Calculated properties

At the r2SCAN+U level, LiNiAsO4 in Pnma shows a maximum local magnetic moment of 1.72 μB, a saturation magnetization of 0.00 T and an energy of the lowest non-ferromagnetic order relative to the ferromagnetic state of -14 meV per magnetic atom.
At the r2SCAN level, the (111) facet of PrNdW2N6 in No. 11 shows a surface energy σ of 0.9 J/m².